Calculated properties

MACE-MPA-0 (machine-learned potential) run on hexagonal FeSe (P63/mmc), (11-20) surface, 5.7 Å film finished: surface energy γ = 0.52 J m-2
GGA-PBE run on cubic boron arsenide, (110) facet, 20.4 Å thin film finished: surface energy γ = 1.46 J m-2
GGA-PBEsol run on delta-WN (P-6m2), (11-20) surface, 8.5 Å film finished: mean nearest-neighbour distance = 2.123 Å, slab thickness d between the centres of the outermost atoms = 6.987 Å, shortest interatomic distance = 2.084 Å
GGA-PBEsol run on Mg3CdO4 (P-43m) finished: mass density = 4.012 g/cm^3, mean nearest-neighbour distance = 2.012 Å, lattice parameter a = 4.690 Å, mean separation ⟨d⟩ between cadmium and its 4 closest neighbors = 2.167 Å, mean separation ⟨d⟩ between magnesium and its 4 closest neighbors = 1.990 Å
PBE+D3(BJ) run on HfZrS4 (P2/m), under +2% of biaxial strain in the (100) plane ({0001} on the underlying hexagonal axes) finished: lattice parameter a = 5.697 Å, cell parameter along the b axis = 3.694 Å, c-axis length = 6.394 Å
GGA-PBE run on HfZrN2 (Pmmn) finished: formation enthalpy = -1.66 eV/atom
DFT-LDA run on B6N3AsP2 (P31m), (10-10) facet, 4.3 Å thin film finished: workfunction = 5.42 eV
r2SCAN+rVV10 run on full-Heusler VMn2Al, (110) facet, 6.2 Å thin film (remark: doubtful) finished: workfunction = 4.93 eV
BLYP run on hexagonal diamond Si (P63/mmc), (10-10) surface, 10.0 Å film, hydrogen-capped finished: ionization potential = 4.45 eV
WC run on MoSi2-type Zr2Pd (I4/mmm), (100) surface, 8.3 Å film finished: workfunction = 3.66 eV
DFT-LDA run on Al4P3As (Amm2), neutral interstitial Cu atom, 32-atom simulation cell, with respect to the elemental phases (remark: doubtful: it includes the strain energy of another functional's geometry) finished: defect formation enthalpy ΔHf = 1.74 eV
r²SCAN run on MgZn5O6 (Cm), neutral O-site vacancy (site 3 of 6), periodic cell with 36 atoms finished: average outward relaxation of the first-neighbor shell around the defect = -0.154 Å, max. displacement of host atoms = 0.262 Å
r²SCAN run on TaWTe4 (Cm) finished: density of states within about 0.2 eV of the Fermi energy = 0.451 states/eV per atom
PET-OMAD-S (machine-learned potential) run on strontium disilicide (P-3m1) finished: bulk elastic modulus = 55 GPa; vs measured: SrSi2 (SrSi2 type, P4332): bulk modulus 50.3 GPa
WC run on ε-dititanium nitride, (100) facet, 9.9 Å thin film finished: density of states within about 0.2 eV of the Fermi energy = 1.073 states/eV per atom
GGA-PBE run on orthorhombic perovskite SRO, (001) facet, 8.4 Å thin film finished: surface energy γ = 1.03 J m-2
PET-OMat-S (machine-learned potential) run on InAlSb2 (P3m1), (11-20) surface, 4.5 Å film finished: surface energy γ = 0.34 J m-2
GGA-PBEsol run on MgZn3O4 (Amm2), (010) surface, 11.7 Å film finished: mean nearest-neighbour distance = 1.906 Å, slab thickness d between the centres of the outermost atoms = 10.74 Å, shortest interatomic distance = 1.844 Å
GGA-PBEsol run on InGaO3 II, (10-10) facet, 11.5 Å thin film finished: electron affinity = 5.02 eV
r²SCAN run on BaSrTiO4 (I4mm) (remark: doubtful) finished: conduction-band effective mass = 0.67 m0
PET-OMat-S (machine-learned potential) run on TaNbC2 (P4/mmm), (110) facet, 6.7 Å thin film finished: surface energy γ = 1.20 J m-2
HSE03 run on carbon, substitutional P in a sheet, on 1 of 32 sublattice sites finished: electron affinity = 4.11 eV
GGA-PBE run on Y2CuGa8 (Cmmm), Ge substituting for Ga (site 2 of 3), on 1 of 24 sublattice sites finished: density of states within about 0.4 eV of the Fermi energy = 0.376 states/eV per atom
r²SCAN run on Mo2WSe3Te3, two-dimensional (2D) nanosheet finished: theoretical band gap Eg = 1.29 eV